First-principles data

| Formula | System | Theory | Mean bond length from Cu to the ligand's sulfuryl O [Å] | Mean bond length from Cu to water [Å] | Number of hydrogen bonds donated to the outer waters | Number of hydrogen bonds accepted from the outer waters |
|---|---|---|---|---|---|---|
| [Cu(SO₄)₂(H₂O)₄]²⁻ anion in water | octahedral, doublet, ligand bound by 2 sulfuryl O; ligand, in any protonation state: sulfate | B3LYP-D4/C-PCM with 12 explicit outer waters | 1.997 | 2.240 | 4 | 10 |